DFT results

Crystal & Space group & System & Functional & Result \\
\hline
Ti2Ni3Cu3 & R32, no. 155 & - & OFR2 & average DOS within approximately ±0.4 eV of the Fermi level 0.462 states/eV per atom \\
Sc3Zn2Ga & P4/mmm, no. 123 & (1 1 0) surface, 9.3 Å film & HSEsol & calculated energy band gap 0.00 eV \\
HfZr4Nb2N7 & Cm & neutral Zr vacancy (site 4 of 4), 42-atom cell & DFT (r2SCAN) & average outward relaxation of the first-neighbor shell around the defect 0.070 Å; greatest distance moved by any host atom 0.087 Å \\
Cs2HfCl4Br2 & C2/m, no. 12 & (0 1 0) surface, 14.7 Å film & hybrid DFT (HSE06) & electron affinity (EA) 2.52 eV \\